Q: What does r²SCAN give for B2 PdAl [Pm-3m] (+1% [111] uniaxial strain)?
A: The density of states within about 0.2 eV of the Fermi energy is 0.299 states/eV per atom, the average band velocity magnitude at E_F is 10.99 10⁵ m/s, the energy relative to the unstrained structure is 1.017 meV/atom and the uniaxial stress σ (positive in tension) is 2.300 GPa.

Q: What does LAK give for Ti4AlGeC2 [P-6m2]?
A: The ΔE_f is -0.78 eV per atom.

Q: What does AM05 give for NpP [P-6m2]?
A: The mean atomic volume is 20.8 A^3/atom.

Q: What does HSE06 give for Mg4MnSTe4 [I-4]?
A: The calculated band gap E_g is 2.88 eV.